Relaxed structures from a DFT study of interstitial B near the interface of amorphous HfO2 on amorphous In3GaZn2O8

They can include metastable forms and reference structures, such as a clean host or a free molecule. Learned potentials proposed many of the starting structures, and made any amorphous part.

A periodic cell (BGa10Hf40In30O160Zn20, charge +3), relaxed in r2SCAN:
261
Lattice="11 0 0 0 11 0 0 0 26.6804" pbc="T T T"
In 1.777 9.257 0.251
O 4.363 5.67 0.36
O 5.13 10.894 0.547
Zn 6.94 2.946 0.748
Ga 0.906 4.091 0.673
O 7.364 4.841 0.76
O 3.454 8.172 0.775
O 10.575 5.407 0.947
In 9.801 1.785 0.971
Zn 4.784 1.67 1.24
O 0.388 7.779 1.162
O 7.544 9.71 1.478
O 8.816 7.282 1.57
Zn 6.966 7.662 1.594
O 0.652 2.597 1.836
In 9.681 9.374 1.83
O 0.737 10.155 1.913
In 4.771 9.431 1.975
In 1.841 0.901 2.132
O 1.923 4.957 2.062
In 3.664 6.368 2.137
In 8.809 5.264 2.296
Ga 0.685 6.38 2.416
Zn 7.269 0.329 2.542
O 9.303 0.408 2.539
O 6.461 2.207 2.52
O 3.535 2.06 2.621
O 9.201 3.204 2.596
O 5.394 7.534 2.764
O 3.126 10.328 3.002
O 2.092 7.209 3.324
Zn 2.971 3.734 3.399
O 4.516 4.937 3.639
O 5.791 10.534 3.605
Zn 5.969 3.704 3.662
O 10.393 5.884 3.697
In 1.555 9.129 3.731
In 0.005 3.376 3.897
O 7.436 5.209 3.917
O 10.319 9.023 3.906
Zn 4.245 0.655 3.99
Zn 8.198 2.36 4.057
O 0.737 1.27 4.203
In 10.041 0.042 4.593
In 5.731 6.559 4.678
O 7.413 7.927 4.831
O 8.055 0.592 4.943
O 1.777 3.846 4.915
In 9.442 7.335 4.926
O 9.521 3.419 5.379
In 6.702 9.777 5.383
O 3.572 1.401 5.549
O 6.834 3.038 5.472
Ga 7.959 4.614 5.698
O 3.875 6.928 5.721
O 1.882 9.246 5.758
In 1.591 1.382 6.221
In 2.614 5.288 6.234
O 6.352 5.476 6.368
O 4.766 9.722 6.353
O 10.78 0.163 6.538
Ga 3.38 8.482 6.574
O 9.882 8.302 6.67
O 9.108 5.662 6.768
In 7.587 1.409 6.933
Ga 4.267 0.414 6.988
Zn 5.455 3.551 6.961
Zn 0.477 9.302 7.085
O 7.461 10.34 7.217
O 0.974 5.612 7.402
O 5.578 1.588 7.471
O 3.808 4.285 7.537
In 10.531 4.071 7.615
O 2.691 0.362 7.893
O 0.838 2.401 7.908
Ga 9.148 7.184 7.903
O 9.024 2.433 7.969
Zn 6.284 6.103 8.175
O 2.802 8.149 8.287
In 10.301 0.66 8.552
O 7.519 7.537 8.696
O 6.344 4.136 8.778
O 0.511 9.868 8.94
Zn 1.436 6.76 8.975
In 7.023 9.677 9.119
O 10.392 7.055 9.248
Zn 2.099 2.021 9.374
Zn 5.436 1.34 9.511
In 2.639 9.867 9.549
In 4.296 4.498 9.613
O 4.972 10.413 9.564
O 7.321 1.241 9.682
O 9.936 4.338 9.678
O 9.044 10.071 9.713
In 7.981 3.365 9.775
O 5.24 6.468 9.824
O 3.987 2.477 9.883
O 2.612 5.688 10.215
Ga 10.501 8.845 10.27
O 10.411 1.283 10.492
O 2.297 0.53 10.747
O 1.286 8.028 10.729
Ga 9.755 5.957 10.756
In 6.965 7.07 11.045
In 3.706 7.236 11.112
O 1.619 3.027 11.157
O 7.971 5.282 11.174
O 6.617 9.101 11.156
In 8.542 0.592 11.262
O 9.135 7.702 11.302
In 10.583 3.085 11.61
O 3.516 9.207 11.564
Ga 5.135 10.151 11.576
Zn 0.747 0.425 11.844
O 8.486 2.727 11.773
In 3.545 1.96 11.94
O 4.032 4.124 12.061
In 1.996 4.841 12.099
O 10.819 5.254 12.138
O 10.771 9.741 12.081
O 5.427 0.923 12.194
O 5.344 6.801 12.539
In 1.303 8.38 12.805
Zn 8.029 4.249 12.912
O 8.033 10.71 13.025
O 10.796 1.539 13.145
In 9.096 8.816 13.097
O 2.563 6.63 13.181
Ga 4.953 5.135 13.262
O 2.595 1.031 13.57
O 5.183 9.883 13.656
O 6.366 4.12 13.782
O 1.194 3.962 13.934
O 10.671 7.523 13.867
O 7.691 7.683 14.03
Zn 5.846 8.076 13.993
Hf 6.354 0.442 14.213
Zn 3.359 10.397 14.336
O 9.173 4.622 14.419
Hf 10.945 5.614 14.385
Zn 9.77 0.753 14.684
Hf 1.168 2.066 14.69
O 2.215 8.795 14.69
O 4.297 5.317 15.002
O 5.189 1.948 15.077
O 8.072 0.446 15.39
Hf 3.126 7.008 15.352
O 0.478 10.985 15.38
Zn 8.265 6.729 15.552
O 10.416 2.463 15.665
O 4.881 8.004 15.676
Hf 5.809 3.913 15.757
O 1.466 5.941 15.831
O 2.45 2.41 16.226
O 5.848 10.774 16.17
O 9.981 5.97 16.271
O 3.108 10.737 16.294
O 7.47 2.813 16.377
Hf 9.23 3.889 16.441
O 6.956 5.452 16.387
Hf 1.348 9.757 16.646
Hf 4.336 1.224 16.829
O 7.635 7.964 17.036
Hf 5.809 8.955 17.203
Hf 7.788 0.931 17.315
O 4.661 3.425 17.346
O 2.517 7.832 17.305
O 10.807 8.304 17.365
O 0.127 4.128 17.609
Hf 0.637 6.431 17.657
O 9.488 10.69 17.655
Hf 2.007 3.325 17.92
O 5.937 1.281 18.301
O 9.237 2.082 18.26
O 8.609 4.646 18.252
Hf 9.045 8.814 18.32
Hf 7.054 6.028 18.351
O 5.301 7.386 18.419
O 7.234 10.042 18.53
O 1.297 10.667 18.474
O 4.489 9.905 18.552
O 3.361 1.891 18.67
O 2.184 5.195 18.726
O 0.885 2.133 19.134
Hf 10.482 0.562 19.224
Hf 3.583 8.137 19.321
Hf 5.231 2.994 19.407
Hf 10.046 3.683 19.433
O 5.988 4.811 19.381
O 10.67 5.883 19.522
O 8.335 7.196 19.48
O 1.47 7.721 19.734
Hf 2.525 0.625 20.044
O 10.019 9.47 20.003
Hf 5.939 10.706 20.051
O 6.83 2.4 20.479
Hf 1.517 5.782 20.634
O 4.532 1.026 20.72
O 9.818 1.939 20.725
O 3.613 6.602 20.674
O 2.746 9.673 20.738
O 8.761 4.516 20.803
O 5.145 9.051 20.935
O 0.657 0.17 20.997
O 0.513 3.982 21.031
O 4.276 3.668 21.128
Hf 9.289 6.393 21.128
Hf 0.719 9.063 21.18
O 7.358 10.693 21.44
O 2.333 1.88 21.685
Hf 7.489 3.443 21.938
O 0.103 7.001 21.894
Hf 0.367 2.118 22.02
O 7.957 7.638 22.067
Hf 4.374 5.444 22.178
O 6.406 5.159 22.344
O 2.264 5.621 22.545
Hf 4.153 2.109 22.616
Hf 3.966 9.101 22.574
Hf 8.197 9.516 22.69
O 1.995 8.571 22.845
O 10.206 9.41 22.827
O 8.865 5.475 23.143
O 4.282 10.987 23.129
O 6.208 2.333 23.246
O 8.898 2.627 23.317
O 4.913 7.326 23.271
O 4.075 4.015 23.636
O 0.594 0.688 23.733
Hf 7.142 6.547 23.718
O 0.524 3.258 23.75
Hf 1.394 6.884 23.815
O 7.296 8.593 24.326
O 8.603 10.926 24.349
Hf 9.873 4.209 24.405
O 3.197 1.762 24.502
Hf 7.526 1.732 24.642
Hf 10.525 10.259 24.688
O 10.909 5.964 24.903
O 3.823 9.172 24.904
O 6.198 0.201 24.984
O 5.785 5.728 25.043
O 2.828 6.349 25.055
Hf 1.245 1.903 25.25
Hf 4.17 0.104 25.261
O 7.92 3.861 25.338
O 0.602 8.52 25.284
Hf 4.091 4.241 25.623
Hf 4.516 7.31 25.621
O 8.328 6.168 25.658
O 10.599 3.182 26.124
B 7.729 5.003 26.128
Hf 7.257 9.809 26.066
O 10.896 0.569 26.221
O 2.253 3.553 26.217
O 9.296 9.121 26.235
O 5.244 2.779 26.378
Hf 10.103 7.152 26.382
O 2.461 0.324 26.561
O 6.063 8.272 26.63
O 7.952 1.412 26.677

A periodic cell (BGa10Hf40In30O160Zn20, net moment 1 μB), relaxed in r2SCAN:
261
Lattice="11 0 0 0 11 0 0 0 26.6804" pbc="T T T"
O 4.449 5.521 0.114
In 1.94 9.245 0.249
O 4.135 0.108 0.524
O 3.687 8.151 0.551
Ga 0.799 4.074 0.777
In 9.596 1.846 0.979
O 10.576 5.5 0.955
Zn 4.856 1.84 1.147
O 0.565 7.835 1.17
O 6.797 9.83 1.256
O 6.992 5.2 1.45
O 0.898 10.418 1.596
In 10.053 9.438 1.847
O 0.486 2.661 1.948
O 2.043 5.046 1.894
In 3.844 6.396 1.961
O 8.949 7.576 1.968
In 4.702 9.643 2.027
In 8.868 5.341 2.308
Zn 7.134 8.072 2.263
Zn 7.234 0.388 2.356
Ga 0.875 6.439 2.442
O 9.211 0.279 2.455
In 1.751 1.041 2.526
O 6.339 2.19 2.468
O 3.503 2.216 2.556
O 9.056 3.229 2.733
Zn 6.043 4.064 2.671
O 5.299 7.703 2.794
O 2.33 7.294 3.207
O 3.088 10.426 3.214
Zn 3.027 3.896 3.396
O 4.647 5.049 3.479
O 5.785 10.726 3.609
O 10.617 5.857 3.656
Zn 4.37 0.988 3.917
Zn 7.758 2.425 3.976
In 10.916 3.549 4.024
O 10.617 9.126 3.951
In 1.795 9.056 4.076
O 7.936 5.69 4.237
O 0.617 1.41 4.334
O 7.36 8.253 4.444
In 9.979 0.09 4.614
In 9.342 7.427 4.582
In 5.733 6.635 4.684
O 1.828 3.965 4.865
O 8.042 0.721 4.953
In 6.681 9.945 5.384
O 3.495 1.394 5.521
O 7.006 3.135 5.642
O 9.738 3.709 5.692
O 3.882 6.91 5.801
Ga 8.062 4.703 5.858
O 1.937 9.033 6.106
In 1.546 1.388 6.299
In 2.589 5.288 6.296
O 6.332 5.57 6.345
O 4.798 9.703 6.444
O 9.803 8.037 6.521
O 10.775 0.075 6.578
Ga 3.52 8.387 6.824
Ga 4.245 0.424 6.917
Zn 5.471 3.589 6.855
In 7.624 1.478 6.971
Zn 0.284 9.173 7.076
O 7.539 10.38 7.224
O 5.568 1.573 7.424
O 3.804 4.197 7.519
O 8.762 5.375 7.479
O 0.963 5.625 7.491
In 10.524 4.057 7.714
O 2.712 0.4 7.904
Ga 9.09 7.132 7.924
O 0.839 2.382 7.996
O 9.075 2.348 8.113
Zn 6.45 6.033 8.184
In 10.309 0.596 8.599
O 3.055 8.079 8.604
O 7.497 7.631 8.745
O 6.35 4.045 8.758
O 0.532 9.764 8.948
Zn 1.365 6.695 9.064
In 7.024 9.738 9.124
O 10.335 7.067 9.28
Zn 5.407 1.339 9.436
Zn 2.092 2.084 9.442
In 2.635 9.983 9.516
In 4.348 4.449 9.562
O 4.908 10.416 9.628
O 7.272 1.171 9.717
In 8.007 3.365 9.78
O 10.031 4.285 9.833
O 5.348 6.368 9.797
O 9.071 10.046 9.762
O 3.988 2.459 9.94
O 2.674 5.639 10.209
Ga 10.5 8.797 10.313
O 10.431 1.242 10.544
In 3.757 7.376 10.671
O 2.295 0.553 10.799
Ga 9.774 5.949 10.804
O 1.222 7.857 10.79
In 6.984 7.101 11.049
O 1.636 3.029 11.231
O 7.979 5.286 11.179
O 6.587 9.127 11.176
In 8.531 0.58 11.27
O 9.137 7.689 11.376
In 10.594 3.079 11.62
O 3.441 9.171 11.635
Ga 5.081 10.142 11.589
O 8.48 2.707 11.795
Zn 0.735 0.395 11.867
In 3.559 1.963 11.991
O 4.026 4.086 12.139
In 2.037 4.878 12.088
O 10.818 9.703 12.117
O 10.851 5.281 12.209
O 5.424 0.901 12.267
O 5.249 6.835 12.494
In 1.373 8.358 12.81
Zn 8.086 4.266 12.904
In 9.128 8.81 13.15
O 8.058 10.71 13.06
O 10.793 1.527 13.17
Ga 4.987 5.167 13.216
O 2.276 6.503 13.466
O 2.605 1.014 13.626
O 5.167 9.854 13.686
O 6.409 4.162 13.765
O 1.212 3.929 13.967
O 10.688 7.574 13.973
O 7.664 7.691 14.046
Zn 5.804 8.034 13.967
Hf 6.355 0.398 14.185
Zn 3.357 10.366 14.349
O 9.226 4.668 14.421
Hf 0.053 5.652 14.381
Zn 9.747 0.735 14.654
Hf 1.157 2.067 14.674
O 2.224 8.78 14.763
O 4.342 5.309 14.994
O 5.215 1.943 15.06
O 8.071 0.405 15.409
Hf 3.119 6.936 15.365
O 0.45 10.971 15.392
Zn 8.305 6.712 15.51
O 10.393 2.438 15.679
Hf 5.831 3.897 15.703
O 4.868 7.981 15.694
O 1.516 5.833 15.951
O 2.451 2.396 16.227
O 5.83 10.753 16.172
O 10.007 5.979 16.298
O 3.106 10.727 16.331
O 7.492 2.8 16.357
Hf 9.242 3.896 16.399
O 6.995 5.425 16.359
Hf 1.333 9.743 16.601
Hf 4.33 1.23 16.786
O 7.627 7.946 17.033
Hf 5.811 8.945 17.194
Hf 7.793 0.915 17.299
O 4.679 3.42 17.313
O 2.51 7.806 17.337
O 10.806 8.299 17.36
O 0.099 4.094 17.623
O 9.503 10.655 17.646
Hf 0.606 6.422 17.662
Hf 1.979 3.309 17.902
O 5.922 1.263 18.256
O 9.23 2.027 18.271
O 8.584 4.593 18.252
Hf 7.04 5.999 18.306
Hf 9.039 8.791 18.308
O 5.283 7.347 18.4
O 7.249 10.036 18.53
O 1.317 10.62 18.474
O 4.522 9.845 18.616
O 3.357 1.889 18.654
O 2.183 5.168 18.729
O 0.877 2.091 19.105
Hf 10.496 0.514 19.211
Hf 3.507 8.106 19.183
Hf 5.219 2.964 19.339
Hf 10.012 3.626 19.409
O 5.973 4.79 19.369
O 8.354 7.127 19.416
O 10.65 5.855 19.497
O 1.413 7.694 19.717
Hf 2.542 0.597 20.023
O 10.008 9.423 20.022
Hf 6.036 10.765 20.084
O 6.822 2.316 20.402
Hf 1.506 5.755 20.6
O 3.599 6.645 20.616
O 4.536 1.018 20.699
O 9.813 1.891 20.702
O 2.808 9.618 20.71
O 8.771 4.463 20.842
O 0.69 0.127 20.965
O 0.495 3.982 20.969
O 4.235 3.615 21.052
Hf 9.335 6.34 21.052
O 5.376 9.171 21.126
Hf 0.75 9.05 21.184
O 7.561 10.816 21.361
O 2.307 1.887 21.648
Hf 7.446 3.342 21.899
O 0.109 6.928 21.898
O 8.085 7.747 21.862
Hf 0.33 2.137 21.996
Hf 4.343 5.396 22.022
O 6.379 5.117 22.185
O 2.276 5.538 22.48
Hf 3.998 9.089 22.532
Hf 4.128 2.108 22.579
Hf 8.377 9.624 22.619
O 2.036 8.463 22.8
O 10.364 9.383 22.852
O 4.082 0.024 23.052
O 6.166 2.23 23.179
O 8.752 5.567 23.193
O 4.939 7.156 23.185
O 8.834 2.63 23.252
Hf 7.07 6.721 23.262
O 0.402 0.798 23.579
O 4.181 4.067 23.584
O 0.376 3.325 23.73
Hf 1.331 6.8 23.759
O 7.329 8.644 24.132
O 8.663 10.891 24.283
O 3.185 1.938 24.541
Hf 9.65 4.194 24.488
Hf 7.499 1.65 24.677
O 4.088 9.073 24.721
Hf 10.785 10.236 24.743
O 10.872 5.891 24.879
O 2.871 6.23 24.949
O 6.071 0.112 25.073
O 6.322 6.014 25.128
Hf 3.98 0.085 25.151
Hf 1.024 1.956 25.159
O 0.66 8.331 25.227
O 7.953 3.505 25.424
O 1.909 10.737 25.4
Hf 3.746 4.064 25.51
Hf 4.513 7.25 25.496
O 8.434 6.472 25.978
B 7.138 6.79 25.979
Hf 7.443 9.866 25.97
O 10.71 0.749 26.116
O 5.221 2.923 26.246
O 10.524 3.263 26.164
O 2.08 3.396 26.302
O 9.437 9.185 26.275
Hf 10.278 7.167 26.379
O 6.488 7.876 26.479
O 7.938 0.936 26.594
Zn 6.624 4.25 26.56

A periodic cell (BGa10Hf40In30O160Zn20, charge +2, net moment 1 μB), relaxed in r2SCAN:
261
Lattice="11 0 0 0 11 0 0 0 26.6804" pbc="T T T"
In 1.705 9.251 0.227
O 4.311 5.593 0.273
O 4.89 10.942 0.569
Zn 6.892 3.071 0.688
Ga 0.788 4.078 0.704
O 7.215 4.98 0.685
O 3.42 8.152 0.676
O 10.516 5.434 0.927
In 9.706 1.785 0.963
O 0.34 7.802 1.127
Zn 4.732 1.727 1.278
O 7.509 9.762 1.374
O 8.779 7.333 1.534
Zn 6.93 7.724 1.601
In 9.642 9.406 1.776
O 0.548 2.6 1.867
O 0.697 10.188 1.879
O 1.868 4.962 2.033
In 4.664 9.442 1.962
In 3.626 6.348 2.057
In 8.696 5.286 2.191
In 1.711 0.935 2.344
Zn 7.194 0.362 2.441
Ga 0.63 6.394 2.381
O 9.235 0.418 2.538
O 6.392 2.249 2.462
O 9.093 3.237 2.544
O 3.445 2.081 2.645
O 5.325 7.551 2.714
O 3.053 10.333 3.052
O 2.061 7.219 3.256
Zn 2.9 3.774 3.415
Zn 5.928 3.741 3.629
O 4.462 4.963 3.591
O 5.747 10.557 3.551
O 10.335 5.858 3.654
In 1.5 9.103 3.757
In 10.901 3.481 3.899
O 7.391 5.242 3.898
O 10.279 9.047 3.873
Zn 4.226 0.682 3.98
Zn 8.121 2.369 4.016
O 0.643 1.312 4.244
In 9.961 0.052 4.596
In 5.665 6.58 4.647
In 9.353 7.369 4.818
O 7.337 7.963 4.773
O 7.982 0.618 4.942
O 1.705 3.864 4.931
O 9.415 3.399 5.353
In 6.651 9.812 5.359
O 3.507 1.399 5.54
O 6.748 3.061 5.457
Ga 7.907 4.625 5.69
O 3.817 6.926 5.714
O 1.834 9.211 5.79
In 1.531 1.389 6.233
In 2.569 5.288 6.245
O 6.31 5.518 6.348
O 4.722 9.729 6.348
O 10.728 0.14 6.544
O 9.845 8.202 6.628
Ga 3.349 8.473 6.59
In 7.554 1.432 6.916
Zn 5.415 3.559 6.93
O 9.019 5.514 6.938
Ga 4.221 0.422 6.967
Zn 0.391 9.271 7.068
O 7.431 10.349 7.213
O 0.95 5.598 7.449
O 5.539 1.584 7.468
O 3.775 4.273 7.54
In 10.505 4.054 7.665
O 2.666 0.374 7.913
O 0.803 2.381 7.942
Ga 9.131 7.119 7.9
O 9.001 2.409 7.995
Zn 6.283 6.1 8.161
O 2.833 8.127 8.327
In 10.264 0.637 8.558
O 7.515 7.529 8.718
O 6.329 4.13 8.768
O 0.488 9.838 8.931
Zn 1.432 6.755 8.99
In 7.004 9.666 9.105
O 10.372 7.039 9.262
Zn 2.1 2 9.379
Zn 5.407 1.318 9.484
In 2.621 9.86 9.546
In 4.294 4.487 9.598
O 4.943 10.396 9.595
O 7.286 1.241 9.703
O 9.948 4.299 9.741
O 9.025 10.058 9.727
In 7.961 3.358 9.78
O 5.247 6.454 9.83
O 3.978 2.468 9.902
O 2.622 5.678 10.233
Ga 10.489 8.826 10.271
O 10.398 1.256 10.505
O 1.281 8.016 10.733
O 2.3 0.51 10.769
Ga 9.762 5.945 10.774
In 6.975 7.07 11.033
In 3.726 7.237 11.093
O 1.625 3.007 11.181
O 7.973 5.276 11.184
O 6.609 9.097 11.156
In 8.512 0.581 11.258
O 9.139 7.691 11.325
In 10.583 3.073 11.595
O 3.5 9.191 11.611
Ga 5.126 10.139 11.587
Zn 0.731 0.416 11.833
O 8.484 2.711 11.787
In 3.557 1.944 11.953
O 4.045 4.106 12.085
In 2.015 4.83 12.105
O 10.782 9.73 12.092
O 5.434 0.902 12.228
O 10.84 5.254 12.159
O 5.358 6.8 12.551
In 1.343 8.395 12.804
Zn 8.058 4.246 12.914
O 8.038 10.695 13.029
In 9.118 8.809 13.109
O 10.833 1.54 13.161
O 2.574 6.624 13.207
Ga 4.979 5.128 13.259
O 2.647 1.033 13.618
O 5.203 9.862 13.678
O 6.397 4.123 13.79
O 10.707 7.536 13.879
O 1.234 3.967 13.958
Zn 5.864 8.057 14.026
O 7.713 7.685 14.052
Hf 6.384 0.408 14.221
O 9.21 4.63 14.414
Hf 10.987 5.626 14.376
Zn 3.394 10.389 14.379
Zn 9.813 0.75 14.684
Hf 1.204 2.072 14.695
O 2.241 8.801 14.713
O 4.342 5.312 15.011
O 5.234 1.942 15.085
Hf 3.174 7.003 15.336
O 0.54 0.007 15.401
O 8.128 0.39 15.396
Zn 8.301 6.728 15.558
O 10.44 2.45 15.679
O 4.913 8.009 15.723
Hf 5.853 3.902 15.755
O 1.511 5.947 15.828
O 2.494 2.389 16.244
O 5.876 10.753 16.187
O 10.021 5.967 16.267
O 7.521 2.791 16.355
Hf 9.263 3.891 16.421
O 7.015 5.424 16.39
O 3.179 10.694 16.369
Hf 1.368 9.761 16.665
Hf 4.38 1.226 16.822
O 7.678 7.949 17.049
Hf 7.868 0.911 17.308
O 2.559 7.815 17.312
O 10.864 8.279 17.33
Hf 5.881 8.957 17.27
O 4.7 3.43 17.364
O 0.182 4.126 17.595
Hf 0.662 6.397 17.641
O 9.602 10.678 17.661
Hf 2.043 3.293 17.939
O 8.671 4.625 18.237
O 5.988 1.286 18.278
O 9.251 2.043 18.316
Hf 9.119 8.804 18.313
Hf 7.105 5.996 18.358
O 5.34 7.308 18.4
O 7.32 10.066 18.499
O 1.408 10.61 18.52
O 3.406 1.855 18.689
O 2.251 5.19 18.722
O 4.668 9.797 18.778
O 0.889 2.096 19.084
Hf 3.554 8.069 19.195
Hf 10.53 0.515 19.298
Hf 5.243 2.969 19.405
Hf 10.107 3.653 19.426
O 6.114 4.734 19.441
O 10.721 5.867 19.511
O 8.386 7.17 19.45
O 1.516 7.706 19.747
O 10.18 9.369 19.944
Hf 2.649 0.536 20.08
Hf 6.253 10.965 20.138
O 6.841 2.22 20.462
Hf 1.573 5.763 20.626
O 3.75 6.687 20.668
O 4.598 1.037 20.763
O 9.913 1.949 20.758
O 8.796 4.479 20.779
O 3 9.58 20.78
O 0.774 0.107 21.015
O 0.588 3.983 20.994
O 8.021 10.867 21.03
O 4.312 3.68 21.116
Hf 9.359 6.374 21.108
Hf 0.794 9.024 21.224
O 2.371 1.901 21.634
O 5.877 9.58 21.681
Hf 7.511 3.392 21.885
O 0.173 6.978 21.891
Hf 0.431 2.133 22.05
O 8.021 7.653 21.987
Hf 4.451 5.464 22.149
O 6.478 5.118 22.352
O 2.344 5.61 22.501
Hf 8.034 9.598 22.507
Hf 4.135 2.158 22.643
Hf 4.113 9.151 22.672
O 10.115 9.391 22.751
O 2.077 8.545 22.865
O 8.965 5.524 23.064
O 4.049 0.073 23.173
O 6.185 2.265 23.154
O 8.825 2.672 23.316
O 5.03 7.205 23.336
O 4.181 4.081 23.646
Hf 7.261 6.598 23.632
O 0.574 0.671 23.693
O 0.418 3.255 23.766
Hf 1.424 6.859 23.798
O 8.508 10.942 24.234
O 7.28 8.584 24.263
Hf 9.743 4.26 24.485
Hf 7.459 1.772 24.649
O 3.194 1.939 24.565
Hf 10.436 10.226 24.588
O 3.994 9.147 24.823
O 10.966 5.926 24.906
O 6.131 0.221 25.004
O 2.888 6.303 24.986
O 6.138 5.725 25.226
O 0.564 8.495 25.213
Hf 4.082 0.15 25.27
Hf 1.118 1.864 25.262
O 7.769 3.87 25.288
O 8.42 6.126 25.536
Hf 3.891 4.113 25.612
Hf 4.583 7.253 25.602
B 7.33 5.179 25.941
Hf 7.244 9.784 25.959
O 10.723 0.569 26.147
O 10.51 3.173 26.142
O 9.266 9.117 26.143
O 2.283 0.224 26.299
O 2.108 3.502 26.256
Hf 10.08 7.148 26.316
O 5.167 2.779 26.375
O 6.045 8.279 26.607
O 7.863 1.453 26.671
